First-principles data

tetragonal TiAg₂ in P4/nmm by EAM (force field) (remark: without LO-TO splitting) => highest optical phonon frequency at Γ 257 1/cm
trigonal ordered PbSi₀.₂₅Ge₀.₇₅ in P3m1, -2.25% equibiaxial strain in (101̄0), other strain components zero by PBEsol (remark: without LO-TO splitting) => highest optical phonon frequency at Γ 343 1/cm